| Compound | Space group | System | Method | Remark | Segregation energy per Cl atom from the bulk to the relaxed fracture surface (negative for an embrittler) [eV] | Relative shift of the relaxed separation work from the pure-crystal value [%] | Griffith work of fracture after relaxation (both fracture surfaces together) [J/m^2] |
|---|---|---|---|---|---|---|---|
| cubic titanium mononitride (TiN) | Fm$\bar{3}$m | cleavage fracture on a (100) plane decorated with Cl_N substitutional defects, Cl at 2.79 atoms per nm² = 1 per 4 primitive cells of the plane, no net charge, fracture between atomic planes spaced 2.12 Å, Ti+N-terminated on both sides | RPBE on rescaled r²SCAN geometries | not checked against measurements | -4.36 | -93.6 | 0.131 |